DFT-r2SCAN gives TiPN3 (Cc, no. 9) a static dielectric constant κ of 11.4.